DFT results

optB88-vdW gives a sheet of HfSn2S5Se (+0.75% biaxial strain in its plane) (remark: doubtful) an ionization potential (IP) of 6.87 eV.